m-hafnium oxide, barium–sulfur complex (Ba_Hf–S_O), charge +1, spin 1/2, on the O site with 3 Hf at a mean 2.08 Å, about C1 symmetry, nucleus: O with 1 S at 2.02 Å and 3 Hf at 2.14 to 2.22 Å, 2.02 Å from the atom with the most spin by r²SCAN on HSE06 geometries (remark: this charge is never the stable one; in a test radical the isotropic part was over 25% off the all-electron value) -> isotropic hyperfine parameter a for ¹⁷O -46.8 MHz, anisotropic ¹⁷O hyperfine coupling constant b (A∥ = a + 2b) -29.5 MHz